First-principles data

compound; symmetry; system; method; remark; result
MnCrTe2Cl; R3m; -; r2SCAN+rVV10; the magnetic order is undecided; "largest atomic moment 4.38 μB; magnetisation 0.74 T; lead of parallel spins over the best other order 0.5 meV per magnetic atom"
FeOCl-type titanium nitride bromide; -; -; r2SCAN with independent particles and rev-vdW-DF2's gap, where absorption reaches 1 per μm; -; photon energy at which absorption reaches 1 per μm 0.58 eV
K2Ga2As2O7; P-3m1; -; DD-RSH-CAM with spin-orbit coupling; -; calculated band gap 7.35 eV
half-Heusler MgPdSb; F-43m; -; PBEsol; -; "phonon-limited resistivity at 300 K along the best direction 10.00 μΩ cm; ratio of the highest to the lowest resistivity by direction 1.00; phonon-limited resistivity at 77 K by Ziman's formula 1.77 μΩ cm; rise of the phonon-limited resistivity with temperature at 300 K 0.35 % per K; Drude lifetime of the electrons at 300 K 12.7 fs; plasma energy in PBEsol 6.21 eV"
ThCoP; I41md; -; r²SCAN; -; net magnetic moment 0.00 μB/atom
CaGeN2; Pna21; -; r²SCAN; -; volume 13.6 Å³/atom
cesium silver bismuth chloride double perovskite; -; -; a fit to the RPA's screening (on r2SCAN's bands); -; inverse range of the screening 1.19 Å⁻¹
SnRe2O9; C2/c; -; r²SCAN; -; calculated band gap 3.29 eV
NbRhB; Pnma; -; r²SCAN; -; "share of sunlight that a flat surface absorbs 41 %; plasmonic quality −ε1/ε2 at 250 nm 0.17; reflectance at 250 nm 48 %; transmittance of daylight through a film 10 nm thick 18 %; contrast of the reflectance between polarisations at 250 nm 10 points; ratio of the second-greatest to the greatest of the three principal plasma energies 0.90"
RuH3; Pm-3m; -; r²SCAN; -; net magnetic moment 0.00 μB/atom
Ca2Mg2WSb2O12; C2/m; temperature: 300; r²SCAN; -; "share of the heat-carrying phonons' scattering that is by four-phonon collisions at 300 K by the Boltzmann equation in r2SCAN 4 %; free path beyond which half of the heat is carried at 300 K by the Boltzmann equation in r2SCAN 28.9 nm"
BaB5C; P4mm; -; r²SCAN; -; "phonon-limited resistivity at 300 K along the best direction in r2SCAN 6.72 μΩ cm; ratio of the highest to the lowest resistivity by direction in r2SCAN 1.08; phonon-limited resistivity at 77 K by Ziman's formula in r2SCAN 0.39 μΩ cm; rise of the phonon-limited resistivity with temperature at 300 K in r2SCAN 0.595 % per K; Drude lifetime of the electrons at 300 K 23.9 fs; plasma energy in r2SCAN 5.45 eV"
GaAlF6; C2/m; -; r2SCAN+rVV10; -; static dielectric constant 4.7
Zn2Sn5P4Cl4; P2/m; -; r²SCAN; -; net magnetic moment 0.00 μB/atom
Li2RhIn; F-43m; -; r²SCAN; -; "density 6.26 g/cm³; energy above competing phases -28 meV/atom; cohesive energy 3.16 eV/atom; states at Fermi level 0.33 per eV per atom"
LiCu2; P-3m1; -; PBEsol; -; phonon-limited resistivity at 300 K 4.1 μΩ cm